First-principles data

Calculations on Cd_Ta in tantalum carbide (space group Fm-3m) with r2SCAN meta-GGA yield a Bader charge of Cd of 0.99 e, a magnetic moment of Cd of 0 μB, a relaxation volume of 4.6 Å³ and a shortest Cd-C distance of 2.33 Å.

With r2SCAN meta-GGA, we obtain for cadmium diffusing by the vacancy mechanism in zirconium nitride (space group Fm-3m) (occupying the Zr lattice site, associated with a missing Zr atom) a Bader charge of Cd (at the transition state) of 0.93 e, a magnetic moment of Cd (at the transition state) of 0 μB, a relaxation volume (at the transition state) of 6.5 Å³, a shortest Cd-N distance (at the transition state) of 2.20 Å and a shortest Cd-Zr distance (at the transition state) of 2.68 Å.